Simulation summary

* (0001) surface of β-Si3N4 terminated by OH (6.0 nm⁻²) and NH (6.0 nm⁻²), etch step (*N)2(*NH)SiF + H2O(g) → (*N)2SiF(OH)···*NH2 (H2O adding across the Si-N back bond (to *NH)), 1.50 nm² cell: transition-state theory on RPBE//r2SCAN+rVV10 (remark: r2SCAN+rVV10 missed its lab check on barriers; the surface is metastable, as it has a lower form) log₁₀ of the barrier-crossing rate (s⁻¹ per free site) from the gas phase at 25 °C and 1 Torr -31.0, log₁₀ of the barrier-crossing rate (s⁻¹ per free site) from the gas phase at 250 °C and 1 Torr -16.9, log₁₀ of the barrier-crossing rate (s⁻¹ per free site) from the gas phase at 600 °C and 1 Torr -9.3, log10 k (k in s⁻¹, reaction from the adsorbed state, 25 °C) -22.4
* amorphous SiO2 with 4.1 OH per nm², etch step (*O)2SiF2 + Cl2(g) → (*O)SiClF2 + *OCl (Cl2 breaking the Si-O back bond; once the site has reacted with 1 HF), at the Si that starts bonded to F at 1.57, F at 1.58, O at 1.61 and O at 1.61 Å, whose 1.61 Å bond breaks, 1.45 nm² cell: transition-state theory on RPBE//r2SCAN+rVV10 (remark: r2SCAN+rVV10 missed its lab check on barriers; a lower path may exist; one patch of a glass that a learned potential made; one site of one small amorphous model; the surface is metastable, as it has a lower form) log₁₀ of the barrier-crossing rate (s⁻¹ per free site) from the gas phase at 25 °C and 1 Torr -44.6, log₁₀ of the barrier-crossing rate (s⁻¹ per free site) from the gas phase at 250 °C and 1 Torr -24.6, log₁₀ of the barrier-crossing rate (s⁻¹ per free site) from the gas phase at 600 °C and 1 Torr -13.8
* otherwise H-terminated Si(001)-(2×1) with rebonded SB steps, reaction SiHCl3(g) → SiCl3* + H* (dissociative adsorption) at the two atoms of the upper terrace's last dimer (bare Si and bare Si), 4.73 nm² cell: transition-state theory on r2SCAN+rVV10 (remark: this method missed its lab check on barriers) log10 r (r in s⁻¹ per free site), from the gas phase at 1 Torr and 400 °C 0.4, log10 r (r in s⁻¹ per free site), from the gas phase at 1 Torr and 600 °C 0.6, log10 r (r in s⁻¹ per free site), from the gas phase at 1 Torr and 800 °C 0.8, log10 r (r in s⁻¹ per free site), from the gas phase at 1 Torr and 1000 °C 1.0, log10 of the surface reaction rate constant in s⁻¹, starting from the adsorbed state, at 400 °C 9.0, log10 of the surface reaction rate constant in s⁻¹, starting from the adsorbed state, at 600 °C 9.6
* (100) germanium with a 2×1 dimer reconstruction and every dimer atom singly Br-terminated, etch step (*Ge)2(*GeBr)GeBr + HBr(g) → (*Ge)(*GeBr)GeBr2 + *GeH (HBr breaking the Ge-Ge back bond), 1.28 nm² cell: transition-state theory on r2SCAN+rVV10 (remark: this method missed its lab check on barriers; a higher saddle may lie on the way; a lower path may exist) log₁₀ of the barrier-crossing rate (s⁻¹ per free site) from the gas phase at 25 °C and 1 Torr -23.1, log₁₀ of the barrier-crossing rate (s⁻¹ per free site) from the gas phase at 250 °C and 1 Torr -12.1, log₁₀ of the barrier-crossing rate (s⁻¹ per free site) from the gas phase at 600 °C and 1 Torr -6.1, log10 k (k in s⁻¹, reaction from the adsorbed state, 25 °C) -17.4, log10 k (k in s⁻¹, reaction from the adsorbed state, 250 °C) -5.1
* hydrogen-passivated (2×1) reconstruction of the silicon (001) surface, outside the reaction site, reaction SbH3(g) → SbH2* + H* (dissociative adsorption; SbH2 goes to the Ge atom and H to the Si atom) at the two atoms of one dimer (bare Si and bare Ge), 2.36 nm² cell: transition-state theory on rev-vdW-DF2//r2SCAN+rVV10 (remark: r2SCAN+rVV10 missed its lab check on barriers) log10 r (r in s⁻¹ per free site), from the gas phase at 1 Torr and 400 °C 4.5, log10 r (r in s⁻¹ per free site), from the gas phase at 1 Torr and 600 °C 3.9, log10 r (r in s⁻¹ per free site), from the gas phase at 1 Torr and 800 °C 3.6, log10 r (r in s⁻¹ per free site), from the gas phase at 1 Torr and 1000 °C 3.4, log10 of the surface reaction rate constant in s⁻¹, starting from the adsorbed state, at 400 °C 10.1, log10 of the surface reaction rate constant in s⁻¹, starting from the adsorbed state, at 600 °C 10.5
* H-covered (0001) surface of 4H-SiC, reaction SiH2Cl2(g) + H* → SiH2Cl* + HCl(g) (exchange with a surface group; the two bonds swap partners) at a surface Si atom, 0.98 nm² cell: transition-state theory on HSE06-D3(BJ)//r2SCAN+rVV10 (remark: not checked against measurements) log10 r (r in s⁻¹ per free site), from the gas phase at 1 Torr and 1100 °C -7.2, log10 r (r in s⁻¹ per free site), from the gas phase at 1 Torr and 1350 °C -5.7, log10 r (r in s⁻¹ per free site), from the gas phase at 1 Torr and 1600 °C -4.5